Formula, Symmetry, System, Method, Remark, Result
orthorhombic Ti5N6, "Cmme, orthorhombic", -, DFT-PBEsol, -, formation energy per atom -1.7 eV atom⁻¹
orthorhombic La4NiN2, "Cmcm, orthorhombic", -, DFT-r2SCAN, the magnetic order is undecided, total magnetic moment per atom 0.1 Bohr magnetons per atom
hexagonal RbNa2Sc2InO6, "P6_3/mmc, hexagonal", -, DFT-HSE06, -, calculated lowest direct bandgap 4.25 eV; bandgap calculated with spin–orbit coupling (SOC) 4.23 eV; density ρ 4.64 g/cc; formation energy ΔE_cp relative to the most competing phases 17 meV/atom
tetragonal MgHgSn2As4, "I-4, tetragonal", -, r²SCAN+rVV10, -, density ρ 5.71 g/cc; formation energy ΔE_cp relative to the most competing phases 13 meV/atom; atomization energy per atom 2.93 eV atom⁻¹
hexagonal CuScHf2N4, "P6_3/mmc, hexagonal", -, DFT-r2SCAN, -, formation energy per atom -1.6 eV atom⁻¹
monoclinic Ti4Ta2O13, "P2/m, monoclinic", -, DFT-r2SCAN, -, calculated band-gap energy 2.7 eV
cubic TiMnIr2, "Fm-3m, cubic", -, DFT-r2SCAN, -, formation energy per atom -0.8 eV atom⁻¹
Hf8O13Se3, P1, -, DFT-r2SCAN, -, shear modulus 75 GPa; Young's modulus 190 GPa
monoclinic Na2GeS3, "P2_1/c, monoclinic", -, DFT-HSE06, -, calculated lowest direct bandgap 3.68 eV; bandgap calculated with spin–orbit coupling (SOC) 3.68 eV
tetragonal BaB2S, "P4/mmm, tetragonal", -, DFT-HSE06, -, calculated band-gap energy 0.9 eV
Hf4TaN4, I4/m, (001) surface, DFT-r2SCAN, -, surface energy γ 1.8 J/m²
orthorhombic Hf2Pd4Pt9, "Cmmm, orthorhombic", -, DFT-r2SCAN, -, volume 16 Å³ per atom